Relaxed structures from a DFT study of the aqueous cleavage of the Sn-O bond of Sn(OH)3-OIn(OH)2(H2O) (a cluster model of an oxide of In, Ga, Zn or Sn, such as IGZO or ITO) by H3PO4; 3 further explicit waters

They can include metastable forms and fragments. Learned potentials proposed many of the starting structures.

An intermediate (16 H, 1 In, 14 O, 1 P and 1 Sn atoms, singlet), relaxed in B3LYP-D4 in a continuum of water:
33
pbc="F F F"
O -0.453 3.904 1.903
In -0.675 2.083 0.964
O -0.594 0.809 2.81
O -0.678 2.824 -1.152
O -1.348 0.271 0.005
Sn -0.335 -1.018 -1.343
O 0.017 0.682 -2.418
O -2.072 -1.692 -2.117
O 0.8 -2.244 -2.517
O 2.1 -3.02 1.047
P 1.013 -1.874 1.004
O 0.865 -1.331 2.394
O -0.289 -2.411 0.338
O 1.442 -0.802 -0.069
O 2.37 -4.036 -1.334
O 1.52 1.691 0.658
O -2.918 2.415 1.258
H 0.489 4.124 1.961
H 2.239 -3.468 0.144
H -0.06 3.56 -1.29
H -0.354 2.055 -1.733
H 0.863 0.648 -2.892
H -2.826 -1.2 -1.756
H 0.287 -2.581 -3.267
H -3.468 2.046 0.547
H -0.219 1.278 3.573
H -1.878 -0.252 0.628
H 1.955 -4.91 -1.397
H 1.759 -3.415 -1.83
H 1.615 0.723 0.401
H 2.027 1.805 1.478
H -0.025 -0.016 2.672
H -3.17 3.351 1.329

An intermediate (16 H, 1 In, 14 O, 1 P and 1 Sn atoms, singlet), relaxed in B3LYP-D4 in a continuum of water:
33
pbc="F F F"
O -3.902 0.112 -1.108
In -2.054 -0.169 0.182
O 2.735 -0.755 1.662
O -1.047 0.624 -1.664
O -0.098 -0.208 1.128
Sn 1.599 1.032 0.889
O 0.331 2.347 -0.076
O 3.302 2.114 0.731
O 1.404 1.698 2.793
O 2.135 -2.346 -0.293
P 1.84 -1.371 -1.409
O 2.995 -1.613 -2.512
O 2.037 0.099 -0.935
O 0.493 -1.528 -2.1
O -1.667 -2.173 -0.778
O -2.138 2.027 0.691
O -3.302 -0.846 1.675
H 2.853 -1.122 -3.338
H 2.45 -1.061 2.539
H -0.427 -0.094 -1.977
H -0.46 1.358 -1.349
H 0.762 3.191 -0.285
H 3.744 1.92 -0.11
H 0.577 1.364 3.172
H -4.532 -0.627 -1.062
H 2.563 -1.511 1.005
H 0.136 -1.104 1.419
H -1.554 -2.884 -0.126
H -0.796 -2.098 -1.279
H -2.304 2.176 1.636
H -1.205 2.357 0.506
H -3.703 0.232 -2.053
H -2.766 -1.143 2.426

An intermediate (16 H, 1 In, 14 O, 1 P and 1 Sn atoms, singlet), relaxed in B3LYP-D4 in a continuum of water:
33
pbc="F F F"
O 1.145 2.329 -3.394
In 0.251 1.026 -2.129
O -1.372 2.352 -1.319
O -1.304 -0.407 -2.515
O 0.692 0.657 -0.014
Sn 0.008 -1.552 0.998
O 1.032 -2.29 -0.622
O -0.677 -3.246 1.855
O -1.616 -1.366 -0.237
O -3.03 0.618 1.322
P -1.728 1.066 2.201
O -2.164 1.595 3.527
O -0.874 -0.231 2.358
O -1.004 2.037 1.269
O 3.153 0.533 0.739
O 1.663 -0.641 -2.477
O 1.777 -1.372 2.012
H 0.676 3.178 -3.365
H -1.398 2.295 -0.315
H -1.467 -0.876 -1.585
H -1.033 -1.098 -3.142
H 1.811 -2.791 -0.33
H -0.051 -3.572 2.521
H -2.291 -0.792 0.178
H -3.709 0.167 1.851
H -2.256 2.099 -1.633
H 0.144 1.301 0.568
H 3.447 1.236 1.339
H 1.678 0.753 0.222
H 2.595 -0.381 -2.392
H 1.48 -1.336 -1.742
H 1.61 -1.09 2.926
H 2.816 -0.2 1.326

An intermediate (16 H, 1 In, 14 O, 1 P and 1 Sn atoms, singlet), relaxed in B3LYP-D4 in a continuum of water:
33
pbc="F F F"
O -3.084 -1.576 -1.108
In -1.481 -0.334 -1.418
O 0.061 -1.913 -1.906
O 0.11 1.048 -1.956
O -0.68 -0.592 0.732
Sn 0.68 1.041 1.871
O 1.593 1.279 0.044
O -0.477 0.524 3.45
O -0.766 2.341 1.188
O 3.124 -2.862 1.978
P 2.294 -1.851 1.258
O 3.162 -1.171 0.054
O 1.881 -0.669 2.187
O 1.051 -2.373 0.528
O -2.045 -0.052 -3.597
O -2.443 1.469 -0.558
O 1.864 2.305 2.92
H -2.916 -2.434 -1.525
H 0.713 -1.611 -2.56
H -0.23 1.926 -2.196
H 0.742 1.185 -1.134
H 2.279 0.596 -0.082
H -0.017 -0.128 4.001
H -1.221 2.766 1.932
H 2.536 2.702 2.344
H 0.58 -2.159 -1.087
H -1.421 -0.805 1.326
H -2.991 -0.184 -3.777
H -1.817 0.812 -3.981
H -3.291 1.275 -0.126
H -1.821 1.843 0.17
H 4.077 -0.971 0.312
H -0.046 -1.426 0.717

An intermediate (16 H, 1 In, 14 O, 1 P and 1 Sn atoms, singlet), relaxed in B3LYP-D4 in a continuum of water:
33
pbc="F F F"
O 0.896 2.393 -3.907
In 0.352 1.129 -2.414
O -1.037 2.666 -1.546
O -1.359 -0.23 -2.431
O 1.043 0.75 -0.439
Sn 0.88 -1.068 0.634
O -1.087 -1.163 -0.051
O 0.456 -2.625 1.89
O 1.687 -2.075 -0.957
O -2.375 0.781 1.169
P -1.217 1.553 1.947
O -1.754 2.111 3.216
O -0.143 0.36 2.255
O -0.478 2.477 1.005
O -0.63 -1.431 4.02
O 1.5 -0.654 -3.085
O 2.598 -0.652 1.611
H 1.492 1.93 -4.516
H -0.924 2.69 -0.545
H -1.35 -0.683 -1.516
H -2.213 0.227 -2.504
H -1.485 -2.024 0.158
H 1.276 -3.07 2.159
H 1.279 -2.947 -1.075
H -2.001 0.022 0.623
H -0.87 3.567 -1.869
H 0.7 1.482 0.133
H -0.403 -0.245 3.043
H -1.574 -1.632 4.116
H 2.389 -0.436 -3.409
H 1.622 -1.278 -2.281
H -0.286 -2.066 3.332
H 3.015 0.139 1.236

An intermediate (16 H, 1 In, 14 O, 1 P and 1 Sn atoms, singlet), relaxed in B3LYP-D4 in a continuum of water:
33
pbc="F F F"
O 2.527 -2.731 1.682
In 1.368 -1.4 0.618
O 0.494 -2.898 -0.787
O 1.976 0.401 1.854
O 0.44 0.024 -0.713
Sn -1.575 0.236 -1.282
O -3.499 0.79 -1.582
O -1.675 -1.777 -1.622
O -1.006 0.857 -3.121
O -1.023 2.405 1.734
P -0.199 3.094 0.573
O 1.16 2.451 0.414
O -1.102 2.574 -0.719
O -0.265 4.574 0.675
O 3.166 -1.136 -0.772
O -0.471 -1.547 1.885
O -1.993 0.208 0.759
H 2.038 -3.025 2.465
H 0.319 -3.755 -0.367
H 2.932 0.453 2.013
H 1.715 1.257 1.397
H -3.671 0.925 -2.526
H -2.483 -2.168 -1.255
H -0.051 0.731 -3.237
H -1.413 1.504 1.466
H -0.4 -2.546 -1.127
H 0.823 0.909 -0.516
H 3.131 -0.321 -1.301
H 4.024 -1.119 -0.316
H -1.147 -0.882 1.527
H -0.304 -1.298 2.808
H -0.885 3.034 -1.55
H -2.949 0.177 0.924

The products' complex (16 H, 1 In, 14 O, 1 P and 1 Sn atoms, singlet), relaxed in B3LYP-D4 in a continuum of water:
33
pbc="F F F"
O -3.464 -1.441 -1.399
In -1.52 -0.246 -1.569
O -0.236 -1.95 -2.32
O 0.338 0.924 -1.626
O -1.228 -1.227 0.395
Sn 1.151 1.42 1.957
O 0.898 1.822 3.905
O 0.722 2.61 0.37
O -0.858 0.911 1.884
O 1.152 -2.363 -0.085
P 2.155 -1.276 0.27
O 3.538 -1.965 0.728
O 1.626 -0.521 1.537
O 2.52 -0.335 -0.846
O -2.308 0.367 -3.368
O -2.303 1.445 -0.286
O 3.1 2.004 2.051
H -3.405 -2.218 -0.818
H 0.373 -2.229 -1.573
H 0.38 1.641 -0.926
H 1.172 0.394 -1.44
H 1.738 2.099 4.305
H 1.505 3.128 0.121
H -1.266 0.916 2.763
H 3.569 1.769 1.235
H -0.74 -2.74 -2.575
H -0.384 -1.756 0.361
H -3.813 -1.764 -2.246
H -1.672 0.953 -3.806
H -3.255 1.388 -0.101
H -1.84 1.399 0.603
H 3.43 -2.644 1.416
H -1.076 -0.514 1.085
